Calculated properties

- bare Mo(110) versus α-cristobalite SiO2(101) with 4.9 Si-H per nm², initial uptake of Mo(CO)6 with no inhibitor, precursor at 10 Pa: transition-state theory on optB88-vdW//r2SCAN+rVV10 (no better than guessing on published processes) (remark: r2SCAN+rVV10 missed its lab check on sticking probabilities; first steps on ideal surfaces, not a film's selectivity; this approach missed its lab check on selectivity; uptake on H-terminated cristobalite may be too low; uptake on Mo(110) may be too high) log10 of the uptake rate on Mo(110) over that on H-terminated cristobalite (150 °C) 16.4, log10 of the uptake rate on Mo(110) over that on H-terminated cristobalite (250 °C) 13.8, log10 of the uptake rate on Mo(110) over that on H-terminated cristobalite (350 °C) 12.1